unsupported 6-cation-layer Hf₀.₅Zr₀.₅O₂ (001) slab cleaved from the tetragonal P42/nmc phase, indices based on a 3.6 × 3.6 × 5.2 Å unit cell, layered Hf/Zr ordering, 1 adsorbed HF per face, 26 Å² surface cell; r2SCAN on r2SCAN+rVV10 geometries (remark: not checked against measurements; the film left that phase as it relaxed, and what it became depends on the search; sensitive to the arrangement of H); magnitude of the vacuum potential step across the slab: 0.14 eV
freestanding (101)-oriented rutile GeO₂ (P42/mnm) film 6 cation layers thick, 2×1 in-plane cell, uptake of 6 H₂O per face per 46 Å²; r2SCAN+rVV10 (remark: not checked against measurements; some molecules are loosely bound and turn easily; sensitive to the arrangement of H); magnitude of the vacuum potential step across the slab: 0.00 eV; change in ionization potential relative to the bare film (from the bulk VBM, averaged over both surfaces): -1.47 eV